Computed values

Crystal & Space group & Functional & Result \\
\hline
Zn$_2$Ag & Cm & DFT (r2SCAN) & number of 4d electrons per silver atom in filled states 9.9; centroid of the occupied Ag 4d PDOS (E$_F$ = 0) -5.40 eV; number of 3d electrons per zinc atom in filled states 10; centroid of the occupied Zn 3d PDOS (E$_F$ = 0) -7.79 eV \\
Pt$_{12}$Rh$_3$Mo & P4/mmm & DFT (r2SCAN) & shortest Rh–Pt bond length 2.74 Å; shortest Mo–Pt bond length 2.75 Å; nearest-neighbour Pt–Pt distance 2.75 Å \\
SnAu$_3$Mg$_2$ & P4/mmm & DFT (r2SCAN) & C$_{11}$ 102 GPa; C$_{12}$ 83.4 GPa; C$_{13}$ 81.5 GPa; C$_{33}$ 109 GPa; C$_{44}$ 27.4 GPa; C$_{66}$ 33.1 GPa \\
ScCoGa5 & P4/mmm & DFT (r2SCAN) & number of 3d electrons per scandium atom in filled states 2.1; centroid of the occupied Sc 3d PDOS (E$_F$ = 0) -2.45 eV; number of 3d electrons per cobalt atom in filled states 8.0; centroid of the occupied Co 3d PDOS (E$_F$ = 0) -1.90 eV; number of 4s electrons per gallium atom in filled states 1.1; centroid of the occupied Ga 4s PDOS (E$_F$ = 0) -6.82 eV \\
Y$_3$Rh$_9$Si$_2$Bi$_3$ & P$\bar{6}$2m & DFT (r2SCAN) & formation energy from the elements -0.7 eV atom⁻¹ \\
MgAu2Ga2 & P63/mmc & DFT (r2SCAN) & formation energy from the elements -0.4 eV atom⁻¹ \\
Eu3Cu2Zn2P4 & P-3m1 & DFT (r2SCAN) & mean Eu Bader volume 19.2 Å3; mean Cu Bader volume 15.4 Å3; mean Zn Bader volume 14.1 Å3; mean P Bader volume 24.5 Å3 \\
LaYNiIr & Amm2 & DFT (r2SCAN) & C$_{44}$ 28.6 GPa; C$_{55}$ 41.2 GPa; C$_{66}$ 29.2 GPa \\